Simulation summary

A substitutional Ir impurity at the Nb site (Ir(Nb)) in m-LaNbO₄ (1 of 4 replaced) was studied in vdW-DF-cx, where its net spin moment of the cell equals 1.997 μB and its largest spin moment on one atom equals 1.024 μB.

Within r2SCAN, the neutral In vacancy (V(In)) (next to 4 P) in trigonal ordered In₀.₂₅Al₀.₇₅P₀.₆₂₅As₀.₃₇₅ in P3m1 (64 atoms per supercell) (remark: doubtful: the moment doesn't fit the electron count, so bands are partly filled on this k-mesh) is found to have a net spin moment of the cell of 1.113 μB and a largest spin moment on one atom of 0.432 μB.

A substitutional Zn impurity at the Cd site (Zn(Cd)) in cubic cesium cadmium nickel fluoride (Cs₂CdNiF₆) in Fm3̄m (1 of 4 replaced) was studied in HLE16 (remark: not the ground state), where its net spin moment of the cell equals 8.002 μB and its largest spin moment on one atom equals 1.651 μB.

A substitutional Zn impurity at the In site (Zn(In)) (next to 1 Cl and 5 I) in orthorhombic ordered InCl₀.₂₅I₀.₇₅ in Cmmm (1 of 16 replaced) was studied in vdW-DF2, where its net spin moment of the cell equals 1.001 μB and its largest spin moment on one atom equals 0.282 μB.

A substitutional Sb impurity at the Se site (Sb(Se)) in rhombohedral cesium chromium selenide (CsCrSe₂) in R3̄m (1 of 14 replaced) was studied in r2SCAN, where its net spin moment of the cell equals 22 μB and its largest spin moment on one atom equals 3.213 μB.

Se substituting for Cl (4-fold site) in RbCl3 in R-3m (1 in 24) was studied in PBEsol, where its net spin moment of the cell equals 1 μB and its largest spin moment on one atom equals 0.351 μB.

A substitutional C impurity at the N site (C(N)) (site 1 of 6) in trigonal scandium indium aluminum nitride (Sc₄InAlN₆) in P3m1 (1 of 24 replaced) was studied in r²SCAN+rVV10 (remark: doubtful), where its net spin moment of the cell equals 0.062 μB and its largest spin moment on one atom equals 0.028 μB.

Within PBEsol, a substitutional Mn impurity at the Ge site (Mn(Ge)) in scheelite ZrGeO₄ (12.5% Mn doping) is found to have a net spin moment of the cell of 3 μB and a largest spin moment on one atom of 2.364 μB.

A substitutional H impurity at the O site (H(O)) (5-fold site) in orthorhombic calcium zirconium oxide (Ca₂ZrO₄) in Pbam (1 of 16 replaced) was studied in BEEF-vdW, where its net spin moment of the cell equals 0.996 μB and its largest spin moment on one atom equals 0.289 μB.

Within TASK, the neutral H interstitial (Hᵢ) in trigonal SrCoO₆At in P312 (27 atoms per supercell) (remark: doubtful: the run may have ended in a false, metastable or unconverged electronic or spin state) is found to have a net spin moment of the cell of 13 μB.

Within PBEsol, a substitutional Ni impurity at the Cu site (Ni(Cu)) in tetragonal Fe-Rh-Cu compound Fe₃Rh₄Cu in P4/mmm (1 of 4 replaced) (remark: doubtful) is found to have a net spin moment of the cell of 50.89 μB.

A neutral Al vacancy (site 4 of 4) in InAl2As3 in P3m1 (36-atom cell) was studied in LDA (remark: doubtful), where its net spin moment of the cell equals 0.065 μB and its largest spin moment on one atom equals 0.006 μB.

Fe substituting for Ga in In3GaAs3Sb in R3m (1 in 4) was studied in PBEsol (remark: doubtful: the moment doesn't fit the electron count, so bands are partly filled on this k-mesh), where its net spin moment of the cell equals 3.222 μB and its largest spin moment on one atom equals 2.615 μB.

Cd substituting for Au in Au3NbTe4 in P-43m (1 in 12) was studied in optB86b-vdW (remark: doubtful), where its net spin moment of the cell equals 0.498 μB and its largest spin moment on one atom equals 0.198 μB.

Within r²SCAN+rVV10, a substitutional P impurity at the Se site (P(Se)) in triclinic ordered MoS₀.₅Se₀.₅Te in P1 (1 of 6 replaced) (remark: doubtful) is found to have a net spin moment of the cell of 0.500 μB and a largest spin moment on one atom of 0.054 μB.

A substitutional Ge impurity at the Ga site (Ge(Ga)) (site 4 of 4) in trigonal Ga₄Al₂PSb₅ in P3m1 (1 of 12 replaced) was studied in sX-LDA (remark: doubtful), where its net spin moment of the cell equals 0.500 μB and its largest spin moment on one atom equals 0.044 μB.

A substitutional Ti impurity at the Cu site (Ti(Cu)) in orthorhombic CuSiO₃ in Pmma (1 of 6 replaced) was studied in r²SCAN+rVV10 (remark: not the ground state; doubtful: the moment doesn't fit the electron count, so bands are partly filled on this k-mesh), where its net spin moment of the cell equals 4.856 μB and its largest spin moment on one atom equals 0.692 μB.

Within r²SCAN+rVV10, a substitutional H impurity at the O site (H(O)) in hexagonal BaMnCO₃F₂ in P6₃/m (1 of 18 replaced) is found to have a net spin moment of the cell of 31 μB and a largest spin moment on one atom of 4.316 μB.

Within r²SCAN+D3(BJ), monoclinic gallium rhodium selenide (Ga₈RhSe₇) in C2/m (close dopant pair) (remark: doubtful) is found to have a net spin moment of the cell of 0.444 μB and a largest spin moment on one atom of 0.157 μB.

Within HSE06, a substitutional Fe impurity at the Pt site (Fe(Pt)) in niggliite (PtSn) (1 of 16 replaced) (remark: doubtful) is found to have a net spin moment of the cell of 2.474 μB.

Within LDA, Ni substituting for Al in β-Al2TiO5 in Cmcm (25% Ni) is found to have a net spin moment of the cell of 1 μB and a largest spin moment on one atom of 0.709 μB.

W substituting for V in ScAgV2O7 in C2 (1 in 6) was studied in PBEsol, where its net spin moment of the cell equals 1 μB and its largest spin moment on one atom equals 0.244 μB.

A substitutional Gd impurity at the Ba site (Gd(Ba)) in cubic BaSnO₃ in Pm3̄m (12.5% Gd doping) was studied in PBEsol (remark: doubtful), where its net spin moment of the cell equals 6.915 μB and its largest spin moment on one atom equals 6.887 μB.

A substitutional Cl impurity at the S site (Cl(S)) in tetragonal manganese sulfide (MnS) in I4̄m2 (1 of 16 replaced) was studied in HSE06 (remark: doubtful), where its net spin moment of the cell equals 0.497 μB and its largest spin moment on one atom equals 4.353 μB.